First-principles data

intermetallic YZrGa [I4/mmm, tetragonal]
functional: r2SCAN
resistivity–mean free path product (ρλ): 19.0 ×10⁻¹⁶ Ω m²
minimum plasma frequency: 2.36 eV
ħω_p (max): 3.37 eV
ρλ along the most favorable axis: 15.9 ×10⁻¹⁶ Ω m²
ρλ along the worst axis: 30.7 ×10⁻¹⁶ Ω m²